DFT results

Crystal; Space group; Method; ρλ figure of merit along the worst transport axis [×10⁻¹⁶ Ω m²]
ScHfGa6; P4/mmm, tetragonal; r2SCAN meta-GGA; 13.8